{"formula": "lone Ir atom on free-standing defective graphene with a two-atom vacancy", "case": "at the transition state for passing through", "xc": "r2SCAN+rVV10", "remark": "the spin state depends on the k-mesh", "Hirshfeld spin population of Ir, N↑ − N↓ [Bohr magnetons]": 0.00, "total magnetic moment [Bohr magnetons]": 0}
{"formula": "single Ir atom on freestanding 1T-TiS₂ monolayer with two S vacancies at nearest sites on opposite faces", "case": "where it lands", "xc": "r2SCAN+rVV10", "remark": "the spin state depends on the k-mesh", "Hirshfeld spin population of Ir, N↑ − N↓ [Bohr magnetons]": 0.00, "total magnetic moment [Bohr magnetons]": 0}
{"formula": "Ir adatom on free-standing O-doped 1H-TaS₂ monolayer (one upper-face S replaced by O)", "case": "at its deepest site", "xc": "rev-vdW-DF2", "Hirshfeld spin population of Ir, N↑ − N↓ [Bohr magnetons]": 0.00, "total magnetic moment [Bohr magnetons]": 0}
{"formula": "one Ir atom on free-standing monolayer 1H-MoS2 with a vacancy of one Mo and three of its S neighbours (cut from the upper face)", "case": "at the transition state for passing through", "xc": "r2SCAN+rVV10", "remark": "the spin state depends on the k-mesh; the top is a crossing of two electronic states", "Hirshfeld spin population of Ir, N↑ − N↓ [Bohr magnetons]": 0.14, "total magnetic moment [Bohr magnetons]": 1}